Simulation summary

## O vacancy with added H near the amorphous La2O3/amorphous SiO2 interface, 6.1 angstroms inside the La2O3 (amorphous) from interface 1
DFT-HSE06 results
remark: one site in one model; a nearby site is lower; a lower state of another sort isn't counted; a lower structure may be missing; the passivant doesn't stay bonded at the defect; its depth differs with its charge; not checked against measurements
binding energy of H relative to interstitial H at 5.5 Å into the amorphous La2O3, positive for bound, E_F at the a-La2O3 VBM: 0.08 eV